According to DFT (r2SCAN), N9ScTi9 [P-1, No. 2] has a density ρ of 5.19 g/cc, an energy above the lowest-energy combination of other phases of 18 meV/atom, an atomisation energy per atom of 6.60 eV/atom and an electronic density of states at the Fermi level N(E_F) of 0.40 per eV per atom.
According to DFT (r2SCAN), Cu2GeNbSiZr [I4mm, No. 107] has a density ρ of 7.56 g/cc, an energy above the lowest-energy combination of other phases of 32 meV/atom, an atomisation energy per atom of 5.30 eV/atom and an electronic density of states at the Fermi level N(E_F) of 0.30 per eV per atom.
Experimentally, AgAlSe2 (I-42d) has a density of 5.07 g/cm³ (chalcopyrite, X-ray). At the r2SCAN+rVV10 level, chalcopyrite silver aluminum diselenide shows a density ρ of 5.01 g/cc, an energy above the lowest-energy combination of other phases of -40 meV/atom and an atomisation energy per atom of 3.79 eV/atom.
At the DFT (r2SCAN) level, Ir24Si11Zn13 [P-3m1, No. 164] shows a density ρ of 15.23 g/cc, an energy above the lowest-energy combination of other phases of 67 meV/atom, an atomisation energy per atom of 5.48 eV/atom and an electronic density of states at the Fermi level N(E_F) of 0.20 per eV per atom.
At the DFT (r2SCAN) level, AlGe2Pt4Si [P2_1, No. 4] shows a density ρ of 12.87 g/cc, an energy above the lowest-energy combination of other phases of 3 meV/atom, an atomisation energy per atom of 5.54 eV/atom and an electronic density of states at the Fermi level N(E_F) of 0.21 per eV per atom.
At the DFT (r2SCAN) level, Fe2RhSi6 [Cmmm, No. 65] (no spin) shows a density ρ of 5.45 g/cc, an atomisation energy per atom of 4.96 eV/atom and an electronic density of states at the Fermi level N(E_F) of 0.552 per eV per atom.
According to r2SCAN+rVV10, Mo2O10TiZr [P-1, No. 2] has a density ρ of 4.64 g/cc, an energy above the lowest-energy combination of other phases of 61 meV/atom and an atomisation energy per atom of 6.35 eV/atom.
At the DFT (r2SCAN) level, Ba2Cu21Mg14Pt8 [P-3m1, No. 164] shows a density ρ of 7.93 g/cc, an energy above the lowest-energy combination of other phases of 28 meV/atom, an atomisation energy per atom of 3.83 eV/atom and an electronic density of states at the Fermi level N(E_F) of 0.33 per eV per atom.
According to DFT (r2SCAN), BaGeSr [Pnma, No. 62] has a density ρ of 4.51 g/cc, an energy above the lowest-energy combination of other phases of -15 meV/atom and an atomisation energy per atom of 3.23 eV/atom.
At the DFT (r2SCAN) level, Cr2N11W8 [Cmmm, No. 65] shows a density ρ of 12.13 g/cc, an atomisation energy per atom of 6.20 eV/atom and an electronic density of states at the Fermi level N(E_F) of 0.265 per eV per atom.
According to DFT (r2SCAN), Na2TlInSeS3 [R3m] has a density ρ of 5.02 g/cc, an energy above the lowest-energy combination of other phases of 27 meV/atom and an atomisation energy per atom of 3.13 eV/atom.
At the r2SCAN+U level, FeLiO7Sb2 [Pnna, No. 52] shows a density ρ of 5.82 g/cc and an energy above the lowest-energy combination of other phases of 14 meV/atom.
As measured, SiS2 (Ibam) has a density of 2020 kg/m³ (298 K). According to optB86b-vdW, CdI2-type silicon disulfide [P-3m1, No. 164] has a density ρ of 2.79 g/cc and an energy above the lowest-energy combination of other phases of 55 meV/atom.
At the DFT (r2SCAN) level, Ba5H30K6Li4Mg5 [I-4, No. 82] shows a density ρ of 2.57 g/cc, an energy above the lowest-energy combination of other phases of 55 meV/atom and an atomisation energy per atom of 2.43 eV/atom.
According to DFT-PBEsol, Na4NbO6Y [C2, No. 5] has a density ρ of 4.08 g/cc and an energy above the lowest-energy combination of other phases of 2 meV/atom.
At the DFT (r2SCAN) level, Mg3Mn2Te5 [Imm2, No. 44] shows a density ρ of 4.14 g/cc, an energy above the lowest-energy combination of other phases of 14 meV/atom and an atomisation energy per atom of 3.16 eV/atom.
At the DFT (r2SCAN) level, InLu2Pd2 [P4/mbm, No. 127] shows a density ρ of 10.82 g/cc, an energy above the lowest-energy combination of other phases of -14 meV/atom, an atomisation energy per atom of 4.76 eV/atom and an electronic density of states at the Fermi level N(E_F) of 0.45 per eV per atom.
According to DFT (r2SCAN), Bi6PtRu [Pmn2_1, No. 31] has a density ρ of 11.37 g/cc, an energy above the lowest-energy combination of other phases of 89 meV/atom, an atomisation energy per atom of 3.22 eV/atom and an electronic density of states at the Fermi level N(E_F) of 0.48 per eV per atom.
According to DFT (r2SCAN), Ca10Ac5P4NI20 [P1] has a density ρ of 4.42 g/cc, an energy above the lowest-energy combination of other phases of 53 meV/atom and an atomisation energy per atom of 3.82 eV/atom.
At the DFT (r2SCAN) level, Pt18Sc5Ti4 [F-43m, No. 216] shows a density ρ of 15.12 g/cc, an energy above the lowest-energy combination of other phases of 149 meV/atom, an atomisation energy per atom of 6.18 eV/atom and an electronic density of states at the Fermi level N(E_F) of 0.69 per eV per atom.
At the r2SCAN+rVV10 level, Sr4BeSb2Te2 [P42/mmc] shows a density ρ of 4.78 g/cc, an energy above the lowest-energy combination of other phases of 33 meV/atom and an atomisation energy per atom of 3.86 eV/atom.
At the DFT (r2SCAN) level, BiC4InTa4Zr2 [P3m1, No. 156] shows a density ρ of 11.18 g/cc, an atomisation energy per atom of 7.17 eV/atom and an electronic density of states at the Fermi level N(E_F) of 0.29 per eV per atom.
Experiment gives NbC (Fm-3m) a density of 7.85 g/cm³ (face-centred cubic, theoretical density) and a cohesive energy of 8.25 eV per atom (NaCl type). According to DFT (r2SCAN), rock-salt niobium(IV) carbide has a density ρ of 7.74 g/cc, an energy above the lowest-energy combination of other phases of 7 meV/atom, an atomisation energy per atom of 7.66 eV/atom and an electronic density of states at the Fermi level N(E_F) of 0.35 per eV per atom.
According to DFT (r2SCAN), GeNi8Si12Zn3 [F-43m, No. 216] has a density ρ of 5.61 g/cc, an energy above the lowest-energy combination of other phases of 31 meV/atom, an atomisation energy per atom of 4.56 eV/atom and an electronic density of states at the Fermi level N(E_F) of 0.23 per eV per atom.